Calculated properties

We ran HSE06 on Ba$_{2}$Sb$_{2}$AsP$_{3}$ (P1) (remark: doubtful: it includes the strain energy of another functional's geometry) and found that its mixing energy relative to BaSbAs$_{2}$ and BaSbP$_{2}$ in the C2/m structure is 6.258 meV atom⁻¹.